Simulation summary

formula; case; theory; remark; result
hydroxylated α-Al2O3(0001) surface with 15.3 bridging OH groups per nm²; "O atom (in C4H10AlO; bonded to C and Al; accepting an H bond from O) of the adsorbed product of the step O-AlEt2* + H2O2 → O-AlEt(OEt)* + H2O (earlier: AlEt3 monomer binds at O-H and loses Et as C2H6), adsorption density 0.73 nm⁻²"; r2SCAN+rVV10; the product may have lower forms; "length of the O–C bond 1.41 angstrom; length of the O–Al bond 1.76 angstrom; H-to-acceptor distance in the hydrogen bond received from oxygen 1.60 angstrom; height above the topmost non-hydrogen atom of the adsorbate-free surface 2.2 angstrom"
fluorinated monoclinic HfO2(-111) with a surface F density of 18.3 × 10¹⁴ cm⁻²; O atom (bonded to C, and to Hf of the surface) of intact adsorbed CoCp(CO)2, adsorption density 0.76 nm⁻²; r2SCAN+rVV10; "the surface is metastable, as it has a lower form; a bond of the surface opens"; "length of the O–C bond 1.18 angstrom; O–Hf bond length to the surface 2.32 angstrom; height above the topmost non-hydrogen atom of the adsorbate-free surface 0.1 angstrom"
(001)-oriented anatase TiO2 after surface hydroxylation (4.7 × 10¹⁴ terminal OH groups/cm²); "O atom (in C4H11O3Ti; bonded to C and Ti) of the adsorbed product of the step O-Ti(OEt)3* + H2O → O-Ti(OH)(OEt)2* + EtOH (earlier: Ti(OEt)4 monomer binds at O-H and loses OEt as EtOH), adsorption density 0.78 nm⁻²"; r2SCAN+rVV10; "the real surface's full reconstruction is left out; the product may have lower forms"; "length of the O–C bond 1.41 angstrom; length of the O–Ti bond 1.78 angstrom; height above the topmost non-hydrogen atom of the adsorbate-free surface 2.4 angstrom"